DFT results

crystal  space group  method  result
Ti8Sn2C3N3  P-3m1  r²SCAN  electrons per atom (filled shells, C 2p) 3.3; band centre from the Fermi level (filled shells, C 2p) -3.55 eV; electrons per atom (filled shells, N 2p) 4.2; band centre from the Fermi level (filled shells, N 2p) -5.56 eV
TiNiP  Pnma  r²SCAN  electrons per atom (filled shells, Ti 3d) 3.1; band centre from the Fermi level (filled shells, Ti 3d) -2.51 eV; electrons per atom (filled shells, Ni 3d) 8.8; band centre from the Fermi level (filled shells, Ni 3d) -2.84 eV; electrons per atom (filled shells, P 3p) 3.9; band centre from the Fermi level (filled shells, P 3p) -5.37 eV
La2CoGaSb  P4/mmm  r2SCAN+rVV10  electrons per atom (filled shells, Sb 5p) 3.7; band centre from the Fermi level (filled shells, Sb 5p) -2.19 eV
Co2CrTi3(PO4)6  R3  r2SCAN+U  electrons per atom (filled shells, Co 3d) 7.1; band centre from the valence band top (filled shells, Co 3d) -5.06 eV; electrons per atom (filled shells, Cr 3d) 4.0; band centre from the valence band top (filled shells, Cr 3d) -4.14 eV; electrons per atom (filled shells, Ti 3d) 1.9; band centre from the valence band top (filled shells, Ti 3d) -5.78 eV
YMgSb2  P4/nmm  r2SCAN+rVV10  electrons per atom (filled shells, Y 4d) 2.2; band centre from the Fermi level (filled shells, Y 4d) -2.92 eV; electrons per atom (filled shells, Sb 5s) 1.6; band centre from the Fermi level (filled shells, Sb 5s) -9.94 eV; electrons per atom (filled shells, Sb 5p) 3.9; band centre from the Fermi level (filled shells, Sb 5p) -3.38 eV
BaZn2Al4  Cmmm  r²SCAN  electrons per atom (filled shells, Ba 5p) 6.0; band centre from the Fermi level (filled shells, Ba 5p) -13.45 eV; electrons per atom (filled shells, Zn 3d) 10; band centre from the Fermi level (filled shells, Zn 3d) -7.55 eV; electrons per atom (filled shells, Al 3p) 2.4; band centre from the Fermi level (filled shells, Al 3p) -3.58 eV
Eu3Rh4Al12  P63/mmc  r²SCAN  electrons per atom (filled shells, Eu 5d) 2.1; band centre from the Fermi level (filled shells, Eu 5d) -2.76 eV; electrons per atom (filled shells, Eu 4f) 6.8; band centre from the Fermi level (filled shells, Eu 4f) -0.33 eV; electrons per atom (filled shells, Rh 4d) 8.4; band centre from the Fermi level (filled shells, Rh 4d) -3.04 eV
Sc2Mn12GaGe11  P-6m2  r²SCAN  electrons per atom (filled shells, Ga 4p) 2.2; band centre from the Fermi level (filled shells, Ga 4p) -3.68 eV; electrons per atom (filled shells, Ge 4s) 1.4; band centre from the Fermi level (filled shells, Ge 4s) -8.90 eV; electrons per atom (filled shells, Ge 4p) 3.0; band centre from the Fermi level (filled shells, Ge 4p) -3.49 eV
BiAuOS  P21  r²SCAN  electrons per atom (filled shells, Bi 6s) 1.8; band centre from the valence band top (filled shells, Bi 6s) -9.70 eV; electrons per atom (filled shells, Bi 6p) 1.5; band centre from the valence band top (filled shells, Bi 6p) -4.52 eV; electrons per atom (filled shells, Au 5d) 9.5; band centre from the valence band top (filled shells, Au 5d) -3.34 eV
Li2Ta2O3F6  P3121  r²SCAN  electrons per atom (filled shells, Ta 5d) 2.2; band centre from the valence band top (filled shells, Ta 5d) -3.68 eV; electrons per atom (filled shells, O 2p) 4.8; band centre from the valence band top (filled shells, O 2p) -1.96 eV; electrons per atom (filled shells, F 2p) 5.6; band centre from the valence band top (filled shells, F 2p) -2.78 eV
Sn2GeSe3  Immm  r2SCAN+rVV10  electrons per atom (filled shells, Sn 5s) 1.9; band centre from the Fermi level (filled shells, Sn 5s) -6.40 eV; electrons per atom (filled shells, Sn 5p) 1.8; electrons per atom (filled shells, Ge 4s) 1.9; band centre from the Fermi level (filled shells, Ge 4s) -7.73 eV; electrons per atom (filled shells, Ge 4p) 1.9
AcZn2VN4  I-42m  r²SCAN  electrons per atom (filled shells, V 3d) 3.1; band centre from the valence band top (filled shells, V 3d) -3.04 eV; electrons per atom (filled shells, N 2p) 4.2; band centre from the valence band top (filled shells, N 2p) -2.58 eV